Computed values

With r²SCAN+rVV10, we obtain for the reaction MoCl5 → MoCl4* + Cl* at a full inhibitor layer of (dimethylamino)trimethylsilane (bound by SiMe3(NMe2) → SiC3H9* + C2H6N*; 1.1 per nm²), less one molecule per cell, on Ru(0001), with a quarter layer of O in hcp hollows (2×2) (1.76 nm² cell) (remark: an unconfirmed saddle; other bonds change too) a d$_{TS}$(Mo–Cl), reacting atoms of 2.89 Å, a d$_{TS}$(Mo–Ru), reacting atoms of 2.71 Å and a d$_{TS}$(Cl–Ru), reacting atoms of 2.47 Å.